Calculated properties

Within MGGAC, Br (bromine) (Cmce) (remark: doubtful) is found to have a directionally averaged hole effective mass (harmonic mean) of 2.272 m0.

Within PBEsol, BaMgF4 (barium magnesium fluoride) (Cmcm) (uniaxial strain ε = +1% along [010]) (remark: doubtful: two programs disagree under PBEsol) is found to have a directionally averaged hole effective mass (harmonic mean) of 4.865 m0.

A sheet of Se3 Sn4 Te1 was studied in LDA, where its directionally averaged hole effective mass (harmonic mean) equals 0.173 m0.

Bi1 O4 Y1 (I4_1/amd) (constrained to the YVO4 lattice) was studied in r²SCAN, where its directionally averaged hole effective mass (harmonic mean) equals 0.471 m0.

Pb3 Se2 Sn3 Te4 (Cm) was studied in AK13 (remark: doubtful), where its directionally averaged hole effective mass (harmonic mean) equals 0.100 m0.

CH3N3O2Se (P-1) (constrained to the CH3N3O2S lattice) was studied in rVV10 (remark: doubtful), where its directionally averaged hole effective mass (harmonic mean) equals 3.440 m0.

Al1 Ge1 O6 Ta1 (P4_2nm) (+3% strain along the [001] axis, no transverse cell relaxation) was studied in PBEsol, where its directionally averaged hole effective mass (harmonic mean) equals 1.598 m0, its E_strain equals 12.70 meV atom⁻¹ and its uniaxial normal stress (compression negative) equals 13.64 GPa.

Ge1 H8 (I-4m2) (under 1 GPa) was studied in LDA, where its directionally averaged hole effective mass (harmonic mean) equals 1.179 m0.

Br5 Cl1 Ge1 Rb2 (I4mm) (ε_biax = +2.4% in the (001) plane, all other strains zero) was studied in PBEsol (remark: doubtful), where its directionally averaged hole effective mass (harmonic mean) equals 1.201 m0.

Within v2-sregTM, CaCu2Se2 (P-3m1) (on the lattice of CaCu2S2) is found to have a directionally averaged hole effective mass (harmonic mean) of 0.328 m0.

Within r²SCAN, Br4 Cs2 I2 S1 (I4/mmm) (remark: doubtful) is found to have a directionally averaged hole effective mass (harmonic mean) of 0.946 m0.

Within PBEsol, MgS (magnesium sulfide) (P3m1) is found to have a directionally averaged hole effective mass (harmonic mean) of 0.840 m0.

S3 Se4 Zn7 (Imm2) was studied in PBEsol, where its directionally averaged hole effective mass (harmonic mean) equals 0.302 m0.

Pb2SnZr3O9 (P4/mmm) was studied in PBEsol (remark: doubtful), where its directionally averaged hole effective mass (harmonic mean) equals 0.455 m0.

Within r²SCAN, RbMgCuTe2 (I-4m2) (+2% uniaxial strain along [110]) (remark: doubtful) is found to have a directionally averaged hole effective mass (harmonic mean) of 0.687 m0.

C11H20N2Se3 (P1) was studied in rVV10 (remark: doubtful), where its directionally averaged hole effective mass (harmonic mean) equals 5.006 m0.

Within mBJ, Ba3SrGe2O8 (Amm2) (+1.5% shear strain between [100] and [010]) (remark: doubtful) is found to have a directionally averaged hole effective mass (harmonic mean) of 2.144 m0.

Within r²SCAN, Sr2GeO4 (P21/c) (remark: doubtful) is found to have a directionally averaged hole effective mass (harmonic mean) of 5.471 m0.

Cd2 Pb3 S4 Se1 (R3m) was studied in PBEsol, where its directionally averaged hole effective mass (harmonic mean) equals 0.297 m0.

Br3 K1 Yb1 (Pm-3m) (under biaxial strain of +1.5% in the (111) plane) was studied in r²SCAN (remark: doubtful), where its directionally averaged hole effective mass (harmonic mean) equals 1.380 m0.

Ca5 P8 (C2/m) (ε_biax = +2% in the (001) plane, all other strains zero) was studied in PBEsol, where its directionally averaged hole effective mass (harmonic mean) equals 0.629 m0, its E_strain equals 7.007 meV atom⁻¹ and its mean in-plane normal stress in the tension-positive convention equals 2.555 GPa.

Sn2Pt2S3Se5 (Pm) was studied in r2SCAN+rVV10 (remark: doubtful), where its directionally averaged hole effective mass (harmonic mean) equals 1.216 m0.

Hf1 Pb4 S12 Zr3 (Pm) was studied in v2-sregTM, where its directionally averaged hole effective mass (harmonic mean) equals 0.809 m0.

Li3SbS3 (lithium thioantimonite) (R-3) was studied in PBEsol, where its directionally averaged hole effective mass (harmonic mean) equals 1.006 m0.